First-principles data

When a neutral P atom on N's site in clean GaN(11-20) (1.14 nm² cell) is calculated with r²SCAN+rVV10, the Bader charge of P in the top atomic layer is -0.86 e, the net atomic charge of P from Bader analysis, second layer is -1.06 e, the QTAIM charge of the P atom in the third atomic layer is -1.13 e, the Bader charge of P in layer 4 is -1.11 e and the Bader charge of P in layer 5 is -1.11 e.